Benchmark for AuTl2 (I4/mcm)

Lattice constant a
- calculated, PBE: 7.453 Å
- calculated, r2SCAN: 7.339 Å
- calculated, PBEsol: 7.192 Å
- expt.: 7.07 Å (CuAl2 type (C16), metastable, splat cooled)

Band gap
- calculated, PBE: 0.00 eV
- calculated, r2SCAN: 0.00 eV
- calculated, PBEsol: 0.00 eV
- calculated, PBE+D3(BJ): 0.00 eV
- calculated, LAK: 0.00 eV
- calculated, optB88-vdW: 0.00 eV
- expt.: 0 eV (CuAl2 type (C16), metastable, a metal, no gap)